We ran detailed balance with unit sticking on r2SCAN+rVV10//rev-vdW-DF2 on cyclo[C(CHCH$_{3}$)CHCHCHCH]* on Al/Ir-terminated IrAl(110) (remark: the same calculation in rev-vdW-DF2 missed its lab check on binding energies) and found that its log10 of the desorption rate constant in s⁻¹ (200 °C) is -10.5, its log10 of the desorption rate constant in s⁻¹ (300 °C) is -5.4 and its log10 of the desorption rate constant in s⁻¹ (400 °C) is -1.9.

We ran detailed balance with unit sticking on rev-vdW-DF2 on Al(2,4-pentanedionato)(CH$_{3}$)$_{2}$ adsorbed on the (10$\bar{1}$5) face of Ru (acac: acetylacetonate) (remark: this method missed its lab check on binding energies; some starts fell apart, so it may be short-lived) and found that its log10 of the desorption rate constant in s⁻¹ (200 °C) is -10.7, its log10 of the desorption rate constant in s⁻¹ (300 °C) is -5.2 and its log10 of the desorption rate constant in s⁻¹ (400 °C) is -1.5.

We ran detailed balance with unit sticking on optB88-vdW//rev-vdW-DF2 on Mo(111) with adsorbed CH$_{3}$C(CH$_{3}$)NH (remark: the same calculation in rev-vdW-DF2 missed its lab check on binding energies) and found that its log10 of the desorption rate constant in s⁻¹ (200 °C) is -3.7, its log10 of the desorption rate constant in s⁻¹ (300 °C) is 0.1 and its log10 of the desorption rate constant in s⁻¹ (400 °C) is 2.7.

We ran detailed balance with unit sticking on r2SCAN+rVV10//rev-vdW-DF2 on N(CH3)3 adsorbed on Al-terminated RuAl(100) (remark: the same calculation in rev-vdW-DF2 missed its lab check on binding energies) and found that its log10 of the desorption rate constant in s⁻¹ (200 °C) is 6.4, its log10 of the desorption rate constant in s⁻¹ (300 °C) is 8.1 and its log10 of the desorption rate constant in s⁻¹ (400 °C) is 9.3.